| formula | space group | case | method | average nearest-neighbour interatomic distance [Å] | geometric slab thickness excluding atomic radii [Å] | min. internuclear distance [Å] |
|---|---|---|---|---|---|---|
| (110) Ag5Pt surface | P4/mmm | 6.0 Å thick layer | DFT (r2SCAN) | 2.809 | 4.128 | 2.702 |